DFT results

1. Cd4Te3S [I-42m]: r2SCAN formation energy per atom -0.6 eV per atom
2. GaAlS3 [Cmc21]: r2SCAN+rVV10 layer exfoliation energy 17.9 meV Å⁻²
3. RbScTe2 [R-3m]: r2SCAN+rVV10 mean atomic volume 34 A^3/atom
4. Sc6Ta3C6S2Cl [P-3m1]: r2SCAN shear modulus 120 GPa, Young's modulus of elasticity 291 GPa
5. CuCdZnTe3 [Cm]: r2SCAN+rVV10 magnetic moment 0.0 μB/atom
6. Na2LiSn3N3 [P31m]: HSE06 calculated Eg 1.8 eV
7. Mg31BeSe31S [Cm]: HSEsol magnetic moment 0.0 μB/atom
8. Ba2CaHfH2O4 [P4/mbm]: r2SCAN density 6.02 g/cm³, cohesive energy 5.47 eV per atom
9. IrPd2B [Pnma]: r2SCAN magnetic moment 0.0 μB/atom
10. CaZn(CO3)2 [P-4n2]: r2SCAN magnetic moment 0.0 μB/atom
11. PtAlSi [F-43m]: r2SCAN formation energy per atom -0.8 eV per atom
12. Mo19Si5B16 [P-4m2]: r2SCAN density 8.13 g/cm³, formation energy with respect to competing phases 35 meV atom⁻¹, cohesive energy 6.21 eV per atom, density of states at the Fermi energy 0.32 per eV per atom
13. Sc2O3 [R-3m], (0001) surface: r2SCAN surface formation energy 0.0 J/m²
14. V2Tc [P-3m1]: r2SCAN shear modulus 101 GPa, Young's modulus of elasticity 267 GPa
15. As4SeS2 [Pnma]: evGW0 from r2SCAN minimum vertical QP gap in eigenvalue-only self-consistent GW with fixed W (evGW0) 3.26 eV
16. Mg3In2Cl8 [P63mc]: HSE06 calculated smallest direct band-gap energy Eg,dir 4.40 eV, density 2.52 g/cm³, formation energy with respect to competing phases 21 meV atom⁻¹
17. (210) Sr2ScAsO6 surface [Fm-3m]: r2SCAN surface formation energy 1.4 J/m²
18. LiCa4FePd10O16 [I-42m]: HSE06 calculated Eg 0.3 eV
19. Cs2Cd2O3 [C2/m]: r2SCAN mean atomic volume 22 A^3/atom
20. VBO4 [Pnma]: HSE06 calculated smallest direct band-gap energy Eg,dir 4.39 eV
21. TaVO3 [R3c], (01-12) surface: r2SCAN surface formation energy 1.5 J/m²
22. NaCa3Dy2Ru6Si6 [P4mm]: r2SCAN formation energy per atom -0.8 eV per atom
23. Tl2Zr4N3 [P-3m1]: r2SCAN formation energy per atom -1.3 eV per atom
24. (010) MgCd2Se3 surface [Cmc21]: r2SCAN+rVV10 surface formation energy 0.5 J/m²